DFT results

compound  system  functional  remark  result
H–P bond scission of PH* to H* + P* over Rh(100)  -  harmonic transition-state theory on optB88-vdW//rev-vdW-DF2  the same calculation in rev-vdW-DF2 missed its lab check on barriers; the saddle is mainly another motion than the bond's breaking  log10 of the forward rate coefficient in s⁻¹ at 200 °C 7.2; log10 of the forward rate coefficient in s⁻¹ at 300 °C 8.2; log10 of the forward rate coefficient in s⁻¹ at 400 °C 9.0; log10 of the reverse rate coefficient in s⁻¹ per surface site at 300 °C, for unit coverages of the reacting species 4.2
the reaction Ir(EtCp)(chd)* → Ir(EtCp)* + chd* on Ir(100)  chd: 1,3-cyclohexadiene  harmonic transition-state theory on optB88-vdW//rev-vdW-DF2  the same calculation in rev-vdW-DF2 missed its lab check on barriers; an adsorbed state has a lower form, perhaps behind a barrier; a much lower path may exist; DFT didn't follow the whole path  log10 of the forward rate coefficient in s⁻¹ at 200 °C -13.9; log10 of the forward rate coefficient in s⁻¹ at 300 °C -9.3; log10 of the forward rate coefficient in s⁻¹ at 400 °C -6.1